First-principles data

- SrPt4Ga2 (P42/mnm): DFT (r2SCAN) unscreened Drude plasma frequency ħω_p 4.94 eV, lowest bare plasma energy over all polarisations 3.71 eV, lowest-energy plasmon 13.41 eV, αs (opaque sample) 42 %, visible transmittance T_vis at a film thickness of 10 nm 21 %, hyperbolic spectral bandwidth Δ(ħω) 0.00 eV
- C3Pt2Ti5 (R-3m): DFT (r2SCAN) unscreened Drude plasma frequency ħω_p 3.92 eV, lowest bare plasma energy over all polarisations 2.97 eV, lowest-energy plasmon 11.39 eV, αs (opaque sample) 45 %, visible transmittance T_vis at a film thickness of 10 nm 24 %, hyperbolic spectral bandwidth Δ(ħω) 0.00 eV
- Mn23Th6 (Fm-3m): DFT (r2SCAN) unscreened Drude plasma frequency ħω_p 2.10 eV, lowest-energy plasmon 13.94 eV, quasi-static Q_LSPR (−ε1/ε2) at 633 nm 0.21, αs (opaque sample) 39 %, visible transmittance T_vis at a film thickness of 10 nm 21 %, average imaginary part of the interband relative permittivity (800–2500 nm) 49
- CuSc2Zn5 (Cmcm): DFT (r2SCAN) unscreened Drude plasma frequency ħω_p 4.03 eV, lowest bare plasma energy over all polarisations 3.31 eV, lowest-energy plasmon 13.06 eV, quasi-static Q_LSPR (−ε1/ε2) at 633 nm 0.91, αs (opaque sample) 33 %, visible transmittance T_vis at a film thickness of 10 nm 39 %
- Ca4AgIn (P21/m): DFT (r2SCAN) unscreened Drude plasma frequency ħω_p 2.33 eV, lowest bare plasma energy over all polarisations 2.04 eV, lowest-energy plasmon 9.90 eV, quasi-static Q_LSPR (−ε1/ε2) at 633 nm 0.85, αs (opaque sample) 35 %, visible transmittance T_vis at a film thickness of 10 nm 43 %
- AuCu5 (P4/mmm): DFT (r2SCAN) unscreened Drude plasma frequency ħω_p 8.21 eV, lowest bare plasma energy over all polarisations 8.14 eV, quasi-static Q_LSPR (−ε1/ε2) at 633 nm 1.1, αs (opaque sample) 21 %, visible transmittance T_vis at a film thickness of 10 nm 37 %, hyperbolic spectral bandwidth Δ(ħω) 0.00 eV
- Fe5Ir (Cmmm): DFT (r2SCAN) unscreened Drude plasma frequency ħω_p 5.41 eV, lowest bare plasma energy over all polarisations 5.31 eV, lowest-energy plasmon 15.45 eV, quasi-static Q_LSPR (−ε1/ε2) at 633 nm 0.09, αs (opaque sample) 39 %, visible transmittance T_vis at a film thickness of 10 nm 22 %
- ZrAuZnGa (Pmmm): DFT (r2SCAN) unscreened Drude plasma frequency ħω_p 5.24 eV, lowest bare plasma energy over all polarisations 4.98 eV, lowest-energy plasmon 14.30 eV, αs (opaque sample) 44 %, visible transmittance T_vis at a film thickness of 10 nm 31 %, hyperbolic spectral bandwidth Δ(ħω) 0.00 eV
- Co2La4Mg5 (P2/m): DFT (r2SCAN) unscreened Drude plasma frequency ħω_p 3.00 eV, lowest bare plasma energy over all polarisations 2.64 eV, lowest-energy plasmon 11.14 eV, quasi-static Q_LSPR (−ε1/ε2) at 633 nm 0.53, αs (opaque sample) 35 %, visible transmittance T_vis at a film thickness of 10 nm 30 %
- PdRh4 (Immm): DFT (r2SCAN) unscreened Drude plasma frequency ħω_p 7.51 eV, lowest bare plasma energy over all polarisations 6.90 eV, lowest-energy plasmon 8.83 eV, quasi-static Q_LSPR (−ε1/ε2) at 633 nm 1.3, αs (opaque sample) 16 %, visible transmittance T_vis at a film thickness of 10 nm 12 %
- GaNbTi2 (Cmcm): DFT (r2SCAN) unscreened Drude plasma frequency ħω_p 3.13 eV, lowest bare plasma energy over all polarisations 3.02 eV, lowest-energy plasmon 18.51 eV, αs (opaque sample) 41 %, visible transmittance T_vis at a film thickness of 10 nm 20 %, hyperbolic spectral bandwidth Δ(ħω) 0.00 eV
- BaMgScSn2 (I-4m2): DFT (r2SCAN) unscreened Drude plasma frequency ħω_p 2.34 eV, lowest bare plasma energy over all polarisations 1.77 eV, lowest-energy plasmon 11.34 eV, αs (opaque sample) 55 %, visible transmittance T_vis at a film thickness of 10 nm 32 %, hyperbolic spectral bandwidth Δ(ħω) 0.01 eV
- CaCo2SiC (Cmcm): DFT (r2SCAN) unscreened Drude plasma frequency ħω_p 3.69 eV, lowest bare plasma energy over all polarisations 3.37 eV, lowest-energy plasmon 17.51 eV, αs (opaque sample) 49 %, visible transmittance T_vis at a film thickness of 10 nm 22 %, hyperbolic spectral bandwidth Δ(ħω) 0.00 eV
- La6PtRh2Ru (R3): DFT (r2SCAN) unscreened Drude plasma frequency ħω_p 2.38 eV, lowest bare plasma energy over all polarisations 2.26 eV, lowest-energy plasmon 10.17 eV, αs (opaque sample) 46 %, visible transmittance T_vis at a film thickness of 10 nm 25 %, hyperbolic spectral bandwidth Δ(ħω) 0.00 eV
- AlLa3Ru (P-1): DFT (r2SCAN) unscreened Drude plasma frequency ħω_p 2.18 eV, lowest bare plasma energy over all polarisations 1.88 eV, lowest-energy plasmon 11.51 eV, quasi-static Q_LSPR (−ε1/ε2) at 633 nm 0.15, αs (opaque sample) 40 %, visible transmittance T_vis at a film thickness of 10 nm 22 %
- Ga4Ti5 (P63/mcm): DFT (r2SCAN) unscreened Drude plasma frequency ħω_p 2.42 eV, lowest bare plasma energy over all polarisations 1.75 eV, lowest-energy plasmon 17.44 eV, quasi-static Q_LSPR (−ε1/ε2) at 633 nm 0.01, αs (opaque sample) 45 %, visible transmittance T_vis at a film thickness of 10 nm 27 %
- Hf6In2Zn (P-62m): DFT (r2SCAN) unscreened Drude plasma frequency ħω_p 3.86 eV, lowest bare plasma energy over all polarisations 1.70 eV, lowest-energy plasmon 15.53 eV, quasi-static Q_LSPR (−ε1/ε2) at 633 nm 0.10, αs (opaque sample) 45 %, visible transmittance T_vis at a film thickness of 10 nm 25 %
- Ru2Ta3W (Imma): DFT (r2SCAN) unscreened Drude plasma frequency ħω_p 3.55 eV, lowest bare plasma energy over all polarisations 3.09 eV, lowest-energy plasmon 15.93 eV, αs (opaque sample) 40 %, visible transmittance T_vis at a film thickness of 10 nm 13 %, hyperbolic spectral bandwidth Δ(ħω) 0.00 eV
- La3Pt4Ge2 (C2/m): DFT (r2SCAN) unscreened Drude plasma frequency ħω_p 2.92 eV, lowest bare plasma energy over all polarisations 2.22 eV, lowest-energy plasmon 12.67 eV, quasi-static Q_LSPR (−ε1/ε2) at 633 nm 0.37, αs (opaque sample) 44 %, visible transmittance T_vis at a film thickness of 10 nm 40 %
- Cs3GaTe4 (Imm2): r2SCAN+rVV10 unscreened Drude plasma frequency ħω_p 2.30 eV, lowest bare plasma energy over all polarisations 0.33 eV, lowest-energy plasmon 8.95 eV, αs (opaque sample) 75 %, visible transmittance T_vis at a film thickness of 10 nm 86 %, hyperbolic spectral bandwidth Δ(ħω) 1.05 eV
- B2Rh5SnZn2 (P4/mbm): DFT (r2SCAN) unscreened Drude plasma frequency ħω_p 2.78 eV, lowest bare plasma energy over all polarisations 2.37 eV, lowest-energy plasmon 16.30 eV, αs (opaque sample) 46 %, visible transmittance T_vis at a film thickness of 10 nm 25 %, hyperbolic spectral bandwidth Δ(ħω) 0.00 eV
- Ag4In4Sr3 (Immm): DFT (r2SCAN) unscreened Drude plasma frequency ħω_p 3.98 eV, lowest bare plasma energy over all polarisations 3.48 eV, lowest-energy plasmon 10.03 eV, quasi-static Q_LSPR (−ε1/ε2) at 633 nm 0.25, αs (opaque sample) 36 %, visible transmittance T_vis at a film thickness of 10 nm 27 %
- AgInMg2 (P4/mmm): DFT (r2SCAN) unscreened Drude plasma frequency ħω_p 8.00 eV, lowest bare plasma energy over all polarisations 7.59 eV, lowest-energy plasmon 10.78 eV, quasi-static Q_LSPR (−ε1/ε2) at 633 nm 1.2, αs (opaque sample) 18 %, visible transmittance T_vis at a film thickness of 10 nm 18 %
- Co3Ga16Ho4 (P4/mmm): DFT (r2SCAN) unscreened Drude plasma frequency ħω_p 2.76 eV, lowest bare plasma energy over all polarisations 1.58 eV, lowest-energy plasmon 14.88 eV, αs (opaque sample) 41 %, visible transmittance T_vis at a film thickness of 10 nm 15 %, hyperbolic spectral bandwidth Δ(ħω) 0.00 eV
- PtRhSb4 (P21/c): DFT (r2SCAN) unscreened Drude plasma frequency ħω_p 3.41 eV, lowest bare plasma energy over all polarisations 3.19 eV, lowest-energy plasmon 17.40 eV, αs (opaque sample) 46 %, visible transmittance T_vis at a film thickness of 10 nm 14 %, hyperbolic spectral bandwidth Δ(ħω) 0.00 eV
- Pt4Cu4Au5 (I4/m): DFT (r2SCAN) unscreened Drude plasma frequency ħω_p 4.55 eV, quasi-static Q_LSPR (−ε1/ε2) at 633 nm 0.59, αs (opaque sample) 32 %, visible transmittance T_vis at a film thickness of 10 nm 25 %, hyperbolic spectral bandwidth Δ(ħω) 0.00 eV, average imaginary part of the interband relative permittivity (800–2500 nm) 53
- ScMg2Al (Pmmm): DFT (r2SCAN) unscreened Drude plasma frequency ħω_p 5.05 eV, lowest bare plasma energy over all polarisations 4.11 eV, lowest-energy plasmon 12.88 eV, quasi-static Q_LSPR (−ε1/ε2) at 633 nm 0.17, αs (opaque sample) 39 %, visible transmittance T_vis at a film thickness of 10 nm 24 %
- CoNbRuSc (P4mm): DFT (r2SCAN) unscreened Drude plasma frequency ħω_p 3.86 eV, lowest bare plasma energy over all polarisations 3.24 eV, lowest-energy plasmon 13.32 eV, αs (opaque sample) 46 %, visible transmittance T_vis at a film thickness of 10 nm 16 %, hyperbolic spectral bandwidth Δ(ħω) 0.00 eV
- MoNi2Pt (Pnma): DFT (r2SCAN) unscreened Drude plasma frequency ħω_p 3.52 eV, lowest bare plasma energy over all polarisations 2.15 eV, αs (opaque sample) 35 %, visible transmittance T_vis at a film thickness of 10 nm 8 %, hyperbolic spectral bandwidth Δ(ħω) 0.00 eV, average imaginary part of the interband relative permittivity (800–2500 nm) 48
- BaGa2PdPt (I-4m2): DFT (r2SCAN) unscreened Drude plasma frequency ħω_p 5.01 eV, lowest bare plasma energy over all polarisations 4.37 eV, lowest-energy plasmon 11.62 eV, quasi-static Q_LSPR (−ε1/ε2) at 633 nm 0.81, αs (opaque sample) 36 %, visible transmittance T_vis at a film thickness of 10 nm 46 %
- Au4In2Sr3Zn2 (P-3m1): DFT (r2SCAN) unscreened Drude plasma frequency ħω_p 4.68 eV, lowest bare plasma energy over all polarisations 3.12 eV, lowest-energy plasmon 4.43 eV, transparency window width above the plasmon energy 0.00 eV, quasi-static Q_LSPR (−ε1/ε2) at 633 nm 0.55, αs (opaque sample) 35 %
- La2MgIr4Ga3 (P-4m2): DFT (r2SCAN) unscreened Drude plasma frequency ħω_p 3.42 eV, lowest bare plasma energy over all polarisations 3.30 eV, lowest-energy plasmon 13.70 eV, αs (opaque sample) 44 %, visible transmittance T_vis at a film thickness of 10 nm 20 %, hyperbolic spectral bandwidth Δ(ħω) 0.00 eV